When gaseous Hdmamp (name: 1-dimethylamino-2-methyl-2-propanol) is calculated with binary-encounter-Bethe (BEB) theory on G0W0 levels//ωB97X-D3(BJ) (remark: not checked against measurements), the total electron-impact ionization cross section Q<sub>ion</sub>(10 eV) is 0.171 Å², the total electron-impact ionization cross section Q<sub>ion</sub>(12 eV) is 0.657 Å², the total electron-impact ionization cross section Q<sub>ion</sub>(15 eV) is 2.39 Å², the total electron-impact ionization cross section Q<sub>ion</sub>(20 eV) is 7.03 Å², the total electron-impact ionization cross section Q<sub>ion</sub>(30 eV) is 14.1 Å² and the total electron-impact ionization cross section Q<sub>ion</sub>(50 eV) is 20.2 Å². When perovskite-type NaTaO<sub>3</sub> ((111) film at 0% biaxial strain, space group Pnma, pseudocubic axes a ≤ b ≤ c) is calculated with LDA (remark: not checked against measurements; functionals give different space groups), the cell parameter a is 3.836 Å, the lattice parameter b is 3.836 Å, the lattice constant c is 3.857 Å, the cell volume divided by the number of formula units is 56.75 Å3, the average M–X–M angle between connected octahedra is 154.7 deg and the largest departure of a unit-cell angle from 90° is 0.3 deg. When substitutional Cl on the O site in the TiN(001)/m-HfO<sub>2</sub>(010)/TiN(001) MIM stack, O-rich by 3.7 per nm² (10.2 Å from the electrode's outer plane at interface 1, in the monoclinic HfO2, at a site bonded to 3 Hf, 9.4×10¹³ per cm²) is calculated with HSE06 (remark: one site in one model; includes a wider rearrangement of the stack; not checked against measurements), the defect formation energy at the electrode Fermi level, referenced to Cl<sub>2</sub> and O<sub>2</sub> molecules is 4.77 eV. We ran r²SCAN+rVV10 on a surface O atom (bonded to 4 Zn; 0.2 Å below the adsorbate-free surface's top heavy atom) beside the adsorbed product of the step Si2Cl6 → SiCl3* + SiCl3* (SiCl3 = trichlorosilyl) on wurtzite (B4) ZnO with a bare (10-10) surface (coverage 0.75 per nm²) (remark: the product may have lower forms) and found that its shortest O–Zn bond length is 1.88 Å and its largest bonded O–Zn distance is 2.17 Å. We ran r2SCAN on an O atom (bonded to 2 Ga and 1 Zn; 3.16 Å from the defect) at interstitial H (charge -1; as a hydroxyl; nearest metals Zn at 2.4 Å, Zn at 2.5 Å, Ga at 2.6 Å, Ga at 2.8 Å and Zn at 3.0 Å) in amorphous Ga-Zn oxide (Ga:Zn = 1:1) (remark: not checked against measurements; a learned potential made the glass; metals trap two of the electrons; includes a lasting rearrangement of the glass; without the cell's charged background, about 0.2 eV higher per unit of positive charge; with the core hole its sign may differ) and found that its O 1s binding energy shift in the initial-state approximation, relative to the O mean in the pristine film is -0.26 eV and its initial-state O 1s core-level binding energy shift relative to the same atom in the defect-free structure is 0.01 eV. When a Mo atom (bonded to 2 O and 2 Cl, and to O of the surface) of intact adsorbed MoO2Cl2 on AlN(0001), with OH on three in four of the top Al atoms and H2O on the rest (coverage 1.00 per nm²) is calculated with r²SCAN ΔSCF on r²SCAN+rVV10 geometries (remark: not checked against measurements; the slab has an unscreened polarization field; the surface is metastable, as it has a lower form; less sure, as electrons probably drifted into a level that the hole pulls down; less sure for a transition metal in a compound), the Mo 3d5/2 core-level shift relative to Mo bonded to 2 O and 2 Cl in gas-phase MoO<sub>2</sub>Cl<sub>2</sub> is -1.85 eV and the final-state contribution to the Mo 3d5/2 core-level shift relative to Mo bonded to 2 O and 2 Cl in gas-phase MoO<sub>2</sub>Cl<sub>2</sub> is -1.60 eV. When an O atom (neighbours Ga at 1.89 Å (which has 4 O), Ga at 1.93 Å (4 O), Ga at 1.93 Å (4 O)) in amorphous In-Ga-Zn oxide (In:Ga:Zn = 1:4:1) (defect-free, quenched sample 1, 1 eV broadening, energy scale calibrated to ZnO's measured peak) is calculated with r²SCAN with half a core hole (remark: such values missed their lab check; a learned potential made the glass), the photon energy at which the O K-edge absorption cross section first reaches 0.25 Mb is 533.03 eV, the O K-edge XAS intensity-weighted average energy (IWAE, 528–548 eV) is 538.81 eV, the O K-edge XANES peak energy (peak 1 of 2) is 536.2 eV and the O K-edge XAS peak position (peak 2 of 2) is 537.8 eV. When CF<sub>4</sub>* → CF<sub>3</sub>* + F* on W(110) is calculated with RPBE//rev-vdW-DF2, the forward barrier E<sub>a</sub>,fwd, referenced to the adsorbed reactant is 1.44 eV and the transition-state energy referenced to the vapour-phase reactant is 1.51 eV. We ran HSE06 (relaxed in HSE06) on a-In-Hf-O (In:Hf = 5:1) containing an H_i defect (mean over sites) (remark: a learned potential made the glass; not checked against measurements; only 7 of 18 sites gave a value; in r2SCAN it would probably ionise first at some sites; a larger cell would probably lower r2SCAN's barrier at some sites) and found that its lowest single-hop barrier from metal-bound H to hydroxyl, charge state -1 is 0.86 eV. We ran PBEsol on HSE06 geometries on the La<sub>Zr</sub>-W<sub>Hf</sub> associate in ordered Hf<sub>0.5</sub>Zr<sub>0.5</sub>O<sub>2</sub> (#7) (polar orthorhombic phase, Hf and Zr in alternate (001) planes, charge 0, spin 1/2, about C1 symmetry, nucleus: O with 1 W at 1.94 Å, 1 Zr at 2.24 Å and 1 Hf at 2.25 Å, 1.94 Å from the atom with the most spin) and found that its isotropic ¹⁷O hyperfine constant A<sub>iso</sub> is 2.00 MHz, its ¹⁷O dipolar hyperfine coupling T (A∥ = a<sub>iso</sub> + 2T) is -8.73 MHz, its ¹⁷O quadrupolar coupling constant C<sub>Q</sub> is 3.40 MHz and its spin-up minus spin-down electron count in the atom's Voronoi cell is 0.066 electrons. We ran r²SCAN-D4//ωB97X-D3(BJ) on the ligand redistribution TiBr<sub>4</sub>(g) + GeH<sub>4</sub>(g) → TiHBr<sub>3</sub>(g) + GeH<sub>3</sub>Br(g) (remark: not checked against measurements) and found that its ΔH‡ (298 K, singlet path, vs. separated reactants) is 135.4 kJ mol⁻¹. When H diffusion along the coincidence interface of Mo(110) with N-terminated wurtzite AlN(000-1) (matched at 6:5 surface cells, rotated by 19.5°, AlN strained by 1.4% and -0.6%) is calculated with RPBE (remark: the same calculation in r2SCAN missed its lab check; an idealized interface), the sum of migration energy along [-111] and any defect formation energy is 0.67 eV, the sum of migration energy along [1-12] and any defect formation energy is 0.67 eV, the minimum activation energy over directions, referenced to bulk diffusion is 0.51 eV and the Q<sub>gb</sub> − Q<sub>v</sub> + E<sub>seg</sub> (minimum over directions, E<sub>seg</sub> < 0 for segregation) is -0.01 eV. When the surface reaction HCO* → CH* + O* over η2-CuAl(001) (Al/Cu termination, b < c < a setting) is calculated with harmonic transition-state theory on optB88-vdW//rev-vdW-DF2 (remark: the same calculation in rev-vdW-DF2 missed its lab check on barriers), the 200 °C forward rate constant, log10(k/s⁻¹) is 7.4, the 300 °C forward rate constant, log10(k/s⁻¹) is 8.3, the 400 °C forward rate constant, log10(k/s⁻¹) is 9.0 and the log10 k<sub>b</sub> (s⁻¹ per site, unit coverages) at 300 °C is -1.1. When a ferroelectric o-phase (Pca21) ZrO<sub>2</sub> (001) layer between two grounded Ti-terminated TiN (111) contacts (8 cation planes thick, rock-salt TiN strained to fit the film, abrupt single-domain model, polarization counted from cubic fluorite, with 1/2 H added for each outermost cation at its top interface, at the bottom electrode) is calculated with r²SCAN+rVV10 (remark: this method missed its lab check; a band edge is near the Fermi level in r2SCAN+rVV10, so carriers may spill into the film; electrons in the film probably pin an interface's barrier; includes any change in the interface's bonding), the change in the interfacial barrier E<sub>C</sub> − E<sub>F</sub> on ferroelectric switching (P away from minus toward the electrode) is 0.65 eV. We ran HSE06 on Ni adatom on a freestanding GaTe monolayer (remark: the same atoms are lower as another defect; such sites, shapes and spins missed their lab check) and found that its N_↑ − N_↓ (q = +1) is 1 μB, its shortest Ni–Ga bond length, charge state +1 is 2.42 Å, its z(Ni) − z(outer atomic plane), charge state q = +1 is 0.96 Å, its Ni Bader charge, charge state +1 is 0.30 e, its N_↑ − N_↓ (q = 0) is 0.0 μB and its shortest Ni–Ga bond length, charge state 0 is 2.14 Å. We ran RPBE on r²SCAN geometries on Hf substituted at the Ni position in non-crystalline Ni<sub>55</sub>W<sub>45</sub> (mean over sites) (remark: not checked against measurements; a learned potential made the glass; some hops differ from the host atom's; only 2 sites gave a value; sites were chosen for an easy hop of the host's atom) and found that its binding energy to a neighboring Ni vacancy (positive = attractive) is 0.32 eV.